Q: What does PBE0-D3(BJ)/SMD//B3LYP-D4 give for the aqueous cleavage of the Si-Si bond of SiH(SiH3)(OH)-SiH3 (a cluster model of silicon) by HF with H3O⁺ (3 further explicit waters, etchant at 1 mol/L, its parts already together, an alternative to the lowest path found, associative path) (remark: this method missed its lab check)?
A: The Gibbs free energy barrier at 25 °C (largest rise from the reactants or any preceding minimum) is 115.7 kJ mol⁻¹.